Computed values

[HSEsol] SnPtS4, ultrathin sheet: IP = 6.76 eV